| Formula | System | Method | Remark | Result |
|---|---|---|---|---|
| w-Al0.67Sc0.33N(0001) capacitor (Rh(111) electrodes, shorted, V = 0) | 8 cation planes thick, ordered alloy with zigzag chains of the rarer cation, fcc Rh strained to fit the film, abrupt single-domain model, polarized from bottom to top, with one N moved from the film's outermost layer into the electrode at the top interface, one per 83 Å², neutral cell | r2SCAN+rVV10 | not checked against measurements | relaxed vacancy–Sc nearest-neighbor distance 2.36 angstrom; relaxed vacancy–Al nearest-neighbor distance 2.57 angstrom; distance of the migrated N to its nearest Rh in the relaxed structure 1.88 angstrom |
| shorted thin-film capacitor of wurtzite-structured Al0.67Sc0.33N(0001) with Ti-terminated TiN(111) as top and bottom electrodes | 8 cation planes thick, ordered alloy with zigzag chains of the rarer cation, rock-salt TiN strained to fit the film, abrupt single-domain model, polarized from bottom to top, with one N vacancy in the layer of cation plane 2 from the bottom, one per 55 Å², neutral cell | r2SCAN+rVV10 | not checked against measurements; the electrode is strained by up to 5.6% | relaxed vacancy–Sc nearest-neighbor distance 2.18 angstrom; relaxed vacancy–N nearest-neighbor distance 2.96 angstrom; relaxed vacancy–Al nearest-neighbor distance 1.90 angstrom |